Calculated properties

Si(100)-(2×1):H,NH₂ with one of each on every dimer and all NH₂ along the same edge of the row, Si atom (bonded to 2 H and 2 I, and to N of the surface) of intact adsorbed SiH2I2, θ = 0.85 nm⁻² by r2SCAN ΔSCF on r2SCAN+rVV10 geometries (remark: not checked against measurements; at best metastable, as a reacted form is lower) => ΔBE(Si 2p3/2) vs. Si bonded to 2 H and 2 I in SiH₂I₂(g) -2.53 eV, initial-state contribution to the Si 2p3/2 core-level shift relative to Si bonded to 2 H and 2 I in gas-phase SiH₂I₂ -0.98 eV, final-state contribution to the Si 2p3/2 core-level shift relative to Si bonded to 2 H and 2 I in gas-phase SiH₂I₂ -1.55 eV
β-Si₃N₄, Si-site Tc, charge +2, spin 1/2, about Cs symmetry, nucleus: N with 2 Si at 1.78 to 1.81 Å and 1 Tc at 1.82 Å, 1.82 Å from the atom with the most spin, mean of 2 alike by DD-PBE0 on HSE06 geometries => ¹⁴N Fermi contact hyperfine constant -4.06 MHz, dipolar hyperfine coupling T of ¹⁴N (A∥ = A_iso + 2T) 1.98 MHz, ¹⁴N nuclear quadrupole coupling constant 0.85 MHz, integrated spin magnetization in the atom's Voronoi volume 0.005 electrons